{"formula": "interstitial oxygen in amorphous indium zinc oxide (In:Zn = 1:1)", "case": "at a site where it rests at charge 0 as a peroxide ion, with O bonded to Zn at 2.16 Å, In at 2.18 Å, In at 2.30 Å, and O bonded to Zn at 2.16 Å, In at 2.16 Å, In at 2.39 Å", "xc": "r²SCAN", "remark": "a learned potential made the glass; not checked against measurements, and a related check on crystals missed; a single hole may be bound too weakly; one site in one model; a lower form of another sort isn't counted", "transition level below conduction band (0/-1) [eV]": 0.18, "transition level below conduction band (-1/-2) [eV]": 0.98, "transition level above valence band (0/-1) [eV]": 0.81, "transition level above valence band (-1/-2) [eV]": 0.01}
{"formula": "GaPdLu", "sg": "#62", "case": "r2SCAN-relaxed structure, b < a < c", "xc": "PBEsol + Boltzmann transport with a constant mean free path", "remark": "not checked against measurements", "transverse orbital magnetoresistance Δρ/ρ (averaged over three axes, with field times mean free path at 100 T nm) [%]": 2.3, "transverse orbital magnetoresistance Δρ/ρ (averaged over three axes, with field times mean free path at 1000 T nm) [%]": 51, "longitudinal orbital magnetoresistance Δρ/ρ (averaged over three axes, with field times mean free path at 100 T nm) [%]": 1.3, "longitudinal orbital magnetoresistance Δρ/ρ (averaged over three axes, with field times mean free path at 1000 T nm) [%]": 21}
{"formula": "antipolar Pbca phase of ZrO2 with 6.25% of the cations replaced by La, another 6.25% by Gd and 3.12% of the O atoms removed for charge compensation", "case": "fully relaxed, single Zr28La2Gd2O62 SQS", "xc": "LDA", "remark": "not checked against measurements", "shortest edge of the pseudocubic cell [Å]": 5.093, "middle edge of the pseudocubic cell [Å]": 5.103, "longest edge of the pseudocubic cell [Å]": 5.213}
{"formula": "post-reactive complex for RuOF4 + AlH3 → RuH(O)F3 + AlH2F (ligand exchange, gas phase)", "case": "total electron spin 0", "xc": "PW6B95-D3(BJ)//ωB97X-D3(BJ)", "remark": "not checked against measurements", "enthalpy at 298 K relative to the separated reactants [kJ/mol]": -335.3}
{"formula": "H-terminated Si(111) with one H per top-layer Si atom", "case": "etch step (*Si)3SiH + H2O(g) → (*Si)2SiH(OH) + *SiH (H2O breaking the Si-Si back bond), surface area of 1.15 nm² per cell", "xc": "RPBE//r2SCAN+rVV10", "remark": "not checked against measurements", "adsorption energy before reaction (negative if bound) [eV]": 0.09, "reaction energy (from the separated reactants to the product) [eV]": 0.64}
{"formula": "an isolated pair of neutral Fe atoms", "case": "lowest electronic state found, relative to the separate atoms", "xc": "scalar-relativistic ωB97M-V", "remark": "not checked against measurements", "interaction energy (1.2 Å apart) [eV]": 19.10, "interaction energy (1.3 Å apart) [eV]": 11.61, "interaction energy (1.4 Å apart) [eV]": 7.764, "interaction energy (1.5 Å apart) [eV]": 5.185, "interaction energy (1.6 Å apart) [eV]": 3.406, "interaction energy (1.8 Å apart) [eV]": 1.390}
{"formula": "Si0.5Ge0.5(100), with OH on each dimer's Si and H on its Ge, on alternate sides of the row, after replacing 0.8 OH per nm² by Cl", "case": "removal of one surface atom as GeCl(g), surface area of 1.23 nm² per cell", "xc": "RPBE//r2SCAN+rVV10", "remark": "not checked against measurements; an upper bound; one random arrangement of the alloy", "removal energy (at the easiest site found, with any ligands taken from the surface) [eV]": 4.15}
{"formula": "SnF4 (bulk)", "sg": "I4/mmm", "case": "etch reaction SnF4(s) + 2 CH4(g) → SnF2(CH3)2(g) + 2 HF(g)", "xc": "HSE06-D3(BJ)//r2SCAN+rVV10", "remark": "only r2SCAN+rVV10 has a lab check's verdict", "overall reaction energy per atom removed [eV]": 2.52}
{"formula": "amorphous multicomponent oxide with In, Ga and Zn cations in a mole ratio of 10:1:1", "case": "O atom (bonded to 3 In and 1 Zn; 3.75 Å from the defect) at interstitial H (charge -1; as a hydroxyl; nearest metals In at 2.6 Å, In at 2.7 Å, In at 2.7 Å, In at 2.8 Å and In at 2.9 Å)", "xc": "HSE06 on r2SCAN geometries", "remark": "such values missed their lab check; a learned potential made the glass; it may ionize in a larger cell; metals trap two of the electrons, and in HSE06 such forms are almost never as stable as charge +1; the sign means little, as η is near 1", "quadrupole coupling C_Q of ¹⁷O [MHz]": 2.95}
{"formula": "reaction CuCl(CO)⁺(g) → CuCl⁺(g) + CO(g)", "xc": "ωB97M-V//ωB97X-D3(BJ)", "remark": "not checked against measurements; unsure, as CCSD(T) disagrees", "dissociation energy at 0 K [eV]": 1.63}
{"formula": "second intermediate in the aqueous cleavage of the Ge-H bond of Ge(GeH3)2(OH)-H (a cluster model of germanium) by OH⁻", "case": "3 further explicit waters, etchant at 1 mol/L, associative path; at this point: with the bond broken and a new group on the center", "xc": "ωB97M-V/SMD//B3LYP-D4", "intrinsic atomic orbital charge on the central Ge [e]": 0.89, "intrinsic atomic orbital charge on the leaving H [e]": -0.62}
{"formula": "bond scission of adsorbed BHCl that gives BCl* and H* on cobalt (0001)", "xc": "harmonic transition-state theory on optB88-vdW//rev-vdW-DF2", "remark": "the same calculation in rev-vdW-DF2 missed its lab check on barriers", "log10 of the forward rate constant in s⁻¹ (200 °C)": 13.0, "log10 of the forward rate constant in s⁻¹ (300 °C)": 13.1, "log10 of the forward rate constant in s⁻¹ (400 °C)": 13.1, "log10 of the backward rate constant in s⁻¹ (300 °C, per site at unit coverages)": 10.9}
{"formula": "β-ZrF4(100) surface", "case": "ligand transfer F* + SiCl(CH3)3 → Cl* + SiF(CH3)3, which hands Cl to a top Zr atom (originally bonded to 6 F), surface area of 1.54 nm² per cell", "xc": "ωB97M-V//r2SCAN+rVV10", "remark": "not checked against measurements", "adsorption energy before reaction (negative if bound) [eV]": -1.08, "reaction energy (from the separated reactants to the separated products) [eV]": -0.11, "reaction energy (from the separated reactants to the adsorbed products, before desorption) [eV]": -1.03, "desorption energy of the gaseous product [eV]": 0.93}
{"formula": "the gas-phase dissociative ionization e⁻ + RuCl(CO)4 → RuCl(CO)3 + CO⁺ + 2 e⁻", "xc": "ωB97M-V//ωB97X-D3(BJ)", "remark": "not checked against measurements", "thermochemical threshold energy at 0 K [eV]": 15.10}
{"formula": "alpha-quartz silica", "case": "vacant O site complexed with a P-on-Si substitution (VO–PSi), charge +1, atom: Si with 3 O at 1.59 to 1.61 Å and 1 P at 2.42 Å, 1.2 Å from the defect", "xc": "r2SCAN ΔSCF", "remark": "such values missed their lab check; the frozen core may make Si's shifts 10 to 20% too large", "core-level Si 2p binding-energy shift (relative to the perfect crystal) [eV]": 1.10, "initial-state part of the Si 2p shift (relative to the perfect crystal) [eV]": 1.56, "final-state (screening) part of the Si 2p shift (relative to the perfect crystal) [eV]": -0.46}
{"formula": "V", "sg": "Im-3m", "case": "r2SCAN structure", "xc": "r²SCAN", "mean Fermi velocity [×10⁵ m/s]": 4.84}